Compound & Space group & Theory & Remark & Result \\
\hline
monoclinic CuIrZn$_3$ & C2/m & r2SCAN & - & interband ε2 (3 eV) 11; interband ε2 (5 eV) 9.8 \\
tetragonal Ag$_3$AuCa & I4mm & r2SCAN & - & width of hyperbolic range 0.00 eV; mean interband ε2 from 800 to 2500 nm 26 \\
tetragonal BaO$_7$Rb$_2$U$_2$ & I4/mmm & r2SCAN+U & - & calculated least direct gap 2.46 eV; calculated band gap with spin-orbit coupling 2.02 eV \\
orthorhombic Au$_6$Cu$_5$Mg & Immm & r2SCAN & metallic, and in good metals electrons carry most of the heat & bulk over shear modulus 5.43; longitudinal sound speed 3.56 km/s; transverse sound speed 1.37 km/s; mean sound speed 1.55 km/s; Debye temperature 188 K; minimum lattice thermal conductivity 0.58 W/(m K) \\
monoclinic Na$_2$O$_7$Sb$_4$ & C2/c & r2SCAN & - & mean Bader charge (Na) 0.88 e; mean Bader charge (Sb) 1.88 e; mean Bader charge (O) -1.33 e \\
hexagonal GaNb$_2$Ni$_3$ & P6$_3$/mmc & r2SCAN & - & bulk modulus 201 GPa \\
monoclinic Pd$_4$Se$_2$Te$_3$ & C2/m & r2SCAN & - & electrons per atom (filled shells, Se 4p) 4.5; band centre from the Fermi level (filled shells, Se 4p) -3.53 eV \\
cubic O$_7$Ru$_2$Sb$_2$ & Fd-3m & r2SCAN & - & calculated least direct gap 0.51 eV; calculated band gap with spin-orbit coupling 0.35 eV \\